Computed values

| Crystal | System | Functional | Remark | Result |
|---|---|---|---|---|
| Ti-doped polar orthorhombic HfO2 (Pca2₁) with Ti on 6.25% of cation sites | (111) layer, -2% biaxial strain, one quasi-random Hf30Ti2O64 structure, lowest polarization-inversion path found with no constraint on the path, 32 formula units | LDA | not checked against measurements | switching barrier E_b 26.1 meV per formula unit |
| Mg- and Nb-codoped o-Hf0.5Zr0.5O2 (Pca2₁), Mg at 6.25% and Nb at 12.5% of the cation sublattice | stress-free, one SQS (Hf13Zr13Nb4Mg2O64), homogeneous switching, polar layers become spacers and spacers become polar | LDA | not checked against measurements | switching barrier E_b 53.8 meV per formula unit; energy difference between the reversed and initial states at fixed dopant positions 1.5 meV per formula unit; spontaneous polarisation along c, taken as half the switched charge 56.5 μC/cm² |
| Sn-doped polar orthorhombic ZrO2 (Pca2₁) with Sn on 6.25% of cation sites | uniform switching with polar-spacer interchange, (111) film, ε_biax = -2%, one quasirandom Zr30Sn2O64 cell | r2SCAN | not checked against measurements | switching barrier E_b 29.8 meV per formula unit; energy difference between the reversed and initial states at fixed dopant positions 0.0 meV per formula unit; spontaneous polarisation along c, taken as half the switched charge 55.1 μC/cm² |
| (Na, Y)-codoped w-ZnO with Na on 8.33% and Y on 8.33% of cation sites | fully relaxed, one Zn40Na4Y4O48 SQS, uniform switching through the layered hexagonal (P6_3/mmc) structure | r2SCAN | not checked against measurements | switching barrier E_b 71.2 meV per formula unit; energy difference between the reversed and initial states at fixed dopant positions 1.8 meV per formula unit; spontaneous polarisation along c, taken as half the switched charge 72.6 μC/cm² |
| wurtzite GaN with Mg on 12.5% of the cation sites and Sn on 12.5% of the cation sites | stress-free, one quasi-random Ga36Mg6Sn6N48 cell, lowest unconstrained path found for polarization reversal in 48 formula units | HSE06 on r2SCAN+rVV10 geometries | not checked against measurements | switching barrier E_b 91.5 meV per formula unit |
| Pca21-phase ZrO2 with magnesium on 3.12% of its cation sites, 1.56% of its O sites vacant to compensate and a further 3.12% vacant without compensation | stress-free, one SQS (Zr31MgO61), homogeneous switching, polar layers become spacers and spacers become polar | LDA | not checked against measurements | switching barrier E_b 34.8 meV per formula unit; energy difference between the reversed and initial states at fixed dopant positions 29.0 meV per formula unit; spontaneous polarisation along c, taken as half the switched charge 49.4 μC/cm² |
| polar orthorhombic (Pca21) ZrO2 with Al on 12.5% of the cation sites and compensating vacancies on 3.12% of the O sites | (111) layer, +2% biaxial strain, one quasi-random Zr28Al4O62 structure, lowest polarization-inversion path found with no constraint on the path, 32 formula units | HSE06 on r2SCAN+rVV10 geometries | not checked against measurements; the polar phase is strongly distorted | switching barrier E_b 70.0 meV per formula unit |
| polar orthorhombic (Pca21) HfO2 with Gd on 6.25% of the cation sites and compensating vacancies on 1.56% of the O sites | (111) film at +2% biaxial strain, one quasi-random Hf30Gd2O63 cell, uniform polarization reversal through the tetragonal structure | r2SCAN+rVV10 | not checked against measurements; the tetragonal structure is no minimum here, so the path may pass by others | switching barrier E_b 55.4 meV per formula unit; energy difference between the reversed and initial states at fixed dopant positions 18.8 meV per formula unit; spontaneous polarisation along c, taken as half the switched charge 43.8 μC/cm²; P_s (⊥ film plane) 24.9 μC/cm² |
| Pca21-phase Hf0.5Zr0.5O2 with strontium on 3.12% of its cation sites, 1.56% of its O sites vacant to compensate and a further 1.56% vacant without compensation | stress-free, one SQS (Zr16Hf15SrO62), homogeneous switching, polar layers become spacers and spacers become polar | PBEsol | not checked against measurements | switching barrier E_b 50.7 meV per formula unit; energy difference between the reversed and initial states at fixed dopant positions 23.2 meV per formula unit; spontaneous polarisation along c, taken as half the switched charge 48.5 μC/cm² |
| polar orthorhombic (Pca21) HfO2 with Sc on 12.5% of the cation sites and compensating vacancies on 3.12% of the O sites | (001) film at +2% biaxial strain, one quasi-random Hf28Sc4O62 cell, uniform polarization reversal through the tetragonal structure | LDA | not checked against measurements; the tetragonal structure is distorted | switching barrier E_b 76.6 meV per formula unit; energy difference between the reversed and initial states at fixed dopant positions 37.9 meV per formula unit; spontaneous polarisation along c, taken as half the switched charge 46.9 μC/cm² |
| Al- and Nb-codoped o-HfO2 (Pca2₁), Al at 6.25% and Nb at 6.25% of the cation sublattice | biaxially strained (0%) (001) film, single Hf28Al2Nb2O64 SQS, coherent polarization reversal, O-crossing path through Pbcm (cation planes traversed) | LDA | not checked against measurements | switching barrier E_b 153.8 meV per formula unit; energy difference between the reversed and initial states at fixed dopant positions 2.9 meV per formula unit; spontaneous polarisation along c, taken as half the switched charge 72.3 μC/cm² |
| polar orthorhombic (Pca21) ZrO2 with Zn on 3.12% of the cation sites and W on 3.12% of the cation sites | stress-free, one quasi-random Zr30ZnWO64 cell, lowest unconstrained path found for polarization reversal in 32 formula units | r2SCAN+rVV10 | not checked against measurements | switching barrier E_b 18.5 meV per formula unit |
| polar orthorhombic (Pca21) Hf0.5Zr0.5O2 with Ba on 3.12% of the cation sites and compensating vacancies on 1.56% of the O sites | (111) film at -1% biaxial strain, one quasi-random Zr16Hf15BaO63 cell, uniform polarization reversal with oxygen crossing the cation planes, through Pbcm | r2SCAN | not checked against measurements | switching barrier E_b 147.7 meV per formula unit; energy difference between the reversed and initial states at fixed dopant positions -1.3 meV per formula unit; spontaneous polarisation along c, taken as half the switched charge 64.2 μC/cm² |
| (Zn, W)-codoped w-GaN with Zn on 37.5% and W on 12.5% of cation sites | fully relaxed, one Ga24Zn18W6N48 SQS, uniform switching through the layered hexagonal (P6_3/mmc) structure | PBEsol | not checked against measurements; a structure has almost no gap, so the k-mesh may be too coarse; an electronic state is unsure | switching barrier E_b 199.7 meV per formula unit; energy difference between the reversed and initial states at fixed dopant positions 8.5 meV per formula unit |
| polar orthorhombic (Pca21) ZrO2 with Ce on 12.5% of the cation sites | (001) film at -2% biaxial strain, one quasi-random Zr28Ce4O64 cell, lowest unconstrained path found for polarization reversal in 32 formula units | r2SCAN | not checked against measurements | switching barrier E_b 20.6 meV per formula unit |
| Ge- and Ti-codoped o-Hf0.5Zr0.5O2 (Pca2₁), Ge at 3.12% and Ti at 3.12% of the cation sublattice | 0 GPa, one Hf15Zr15GeTiO64 quasirandom supercell, lowest of the unconstrained ferroelectric switching paths found, 32 formula units | r2SCAN+rVV10 | not checked against measurements; may be too low; the saddle is unconfirmed | switching barrier E_b 25.7 meV per formula unit |
| ZrO2, polar orthorhombic Pca21 structure, O sublattice 1.56% vacant with no charge compensation | (001) film strained -2% biaxially, Zr32O63 model cell, polarization reversed uniformly by way of the tetragonal structure | r2SCAN | not checked against measurements | switching barrier E_b 42.2 meV per formula unit; energy difference between the reversed and initial states at fixed dopant positions 0.1 meV per formula unit; spontaneous polarisation along c, taken as half the switched charge 59.5 μC/cm² |
| wurtzite GaN alloyed with Cr at 16.7% of the cation sites | fully relaxed, one Ga40Cr8N48 SQS, uniform switching through the layered hexagonal (P6_3/mmc) structure | PBEsol | not checked against measurements | switching barrier E_b 335.0 meV per formula unit; energy difference between the reversed and initial states at fixed dopant positions 4.3 meV per formula unit |
| polar orthorhombic (Pca21) ZrO2 with Nd on 6.25% of the cation sites and compensating vacancies on 1.56% of the O sites | uniform switching with polar-spacer interchange, (001) film, ε_biax = 0%, one quasirandom Zr30Nd2O63 cell | LDA | not checked against measurements | switching barrier E_b 30.8 meV per formula unit; energy difference between the reversed and initial states at fixed dopant positions 23.0 meV per formula unit; spontaneous polarisation along c, taken as half the switched charge 48.5 μC/cm² |
| polar orthorhombic (Pca21) ZrO2 with In on 6.25% of the cation sites and compensating vacancies on 1.56% of the O sites | (111) film at 0% biaxial strain, one quasi-random Zr30In2O63 cell, lowest unconstrained path found for polarization reversal in 32 formula units | r2SCAN+rVV10 | not checked against measurements | switching barrier E_b 28.5 meV per formula unit |
| polar orthorhombic (Pca21) HfO2 with Gd on 12.5% of the cation sites and compensating vacancies on 3.12% of the O sites | (001) film at -2% biaxial strain, one quasi-random Hf28Gd4O62 cell, uniform polarization reversal with the polar and spacer layers swapping roles | r2SCAN+rVV10 | not checked against measurements; includes an atom's hop to another site | switching barrier E_b 56.6 meV per formula unit; energy difference between the reversed and initial states at fixed dopant positions 48.0 meV per formula unit; spontaneous polarisation along c, taken as half the switched charge 46.4 μC/cm² |
| (Mg, Hf)-codoped w-Al0.75Sc0.25N with Mg on 8.33% and Hf on 8.33% of cation sites | fully relaxed, one Al28Sc12Hf4Mg4N48 SQS, uniform switching through the layered hexagonal (P6_3/mmc) structure | r2SCAN | not checked against measurements | switching barrier E_b 61.1 meV per formula unit; energy difference between the reversed and initial states at fixed dopant positions 5.9 meV per formula unit; spontaneous polarisation along c, taken as half the switched charge 105.9 μC/cm² |
| wurtzite Al0.75Sc0.25N carrying Hf on the cation sublattice at 2.08% site occupancy and C on the anion sublattice at 2.08% site occupancy | fully relaxed, one Al35Sc12HfCN47 SQS, uniform switching through the layered hexagonal (P6_3/mmc) structure | r2SCAN+rVV10 | not checked against measurements | switching barrier E_b 109.9 meV per formula unit; energy difference between the reversed and initial states at fixed dopant positions 2.5 meV per formula unit; spontaneous polarisation along c, taken as half the switched charge 113.9 μC/cm² |
| Sc- and Mo-codoped o-ZrO2 (Pca2₁), Sc at 12.5% and Mo at 6.25% of the cation sublattice | stress-free, one Zr26Sc4Mo2O64 SQS, homogeneous ferroelectric reversal, oxygen shifting across the cation planes via the Pbcm phase | HSE06 on r2SCAN+rVV10 geometries | not checked against measurements | switching barrier E_b 177.6 meV per formula unit |